{"formula": "unsupported (011) nanosheet comprising 5 cationic layers of antipolar Pbca-Hf0.5Zr0.5O2", "case": "indexing cell: 10.0 × 5.2 × 5.1 Å, cation order: alternating Hf/Zr planes, adsorbates: none", "xc": "r2SCAN+rVV10", "remark": "not checked against measurements; it may have no barrier to the lower form; only metastable", "surface stress along the 7.29 Å cell edge (tensile positive) [N/m]": 5.90, "surface stress σs perpendicular to the 7.29 Å cell vector (negative if compressive) [N/m]": -0.02, "surface shear stress magnitude along the 7.29 Å cell vector [N/m]": 1.13}